Simulation summary

We ran WC on tetragonal InAgSe₂(110) (4.3 Å film) and found that its ionization energy is 5.94 eV.
We ran PBEsol on tetragonal SnIr₂Sc₃ [P4/mmm] and found that its formation energy is -0.89 eV per atom.
We ran PBEsol on tetragonal InFeSc₂(110) [P4/mmm] (4.5 Å film) and found that its work function is 3.44 eV.
We ran r2SCANh on the neutral point defect V(O) (site 1 of 4) in monoclinic TiGe₃O₈ [P2/m] (48-atom cell) and found that its theoretical widest gap near the Fermi level is 1.847 eV and its theoretical gap between filled and empty levels is 1.847 eV.
We ran OFR2 on In3Au [Fm-3m] and found that its volume is 23.1 Å³ per atom.
When orthorhombic Co₃WTi₂Ge₃(010) [Amm2] (20.9 Å film) is calculated with HSEsol, the theoretical band gap is 0.00 eV.
We ran PBEsol on a vanadium-on-Cr substitution in monoclinic CrPO₅ [Cc] (1 in 4) and found that its net spin moment of the cell is 3 μB and its largest spin moment on one atom is 0.787 μB.
When the neutral point defect V(Ag) (site 2 of 2) in tetragonal Ag₃Au₁₂Cr [P4/mmm] (32-atom cell, from the pure elements) is calculated with PBEsol, the formation energy is 0.74 eV.
We ran HSE06 on orthorhombic CoMn [Pmma] and found that its density of states within about 0.4 eV of the Fermi level is 0.495 states/eV per atom.
We ran r²SCAN on rhombohedral Sc₂SiSe(101̄0) [R3̄m] (10.9 Å film) and found that its density of states within about 0.2 eV of the Fermi level is 0.445 states/eV per atom.
We ran PBEsol on tetragonal HgS(110) [P4₂/mnm] (12.7 Å film) and found that its electron affinity is 5.16 eV.
When Ni substituting for Li in a sheet of LiH2N (25% Ni) is calculated with r²SCAN (remark: doubtful: the cell isn't fully relaxed), the net spin moment of the cell is 1 μB and the largest spin moment on one atom is 0.968 μB.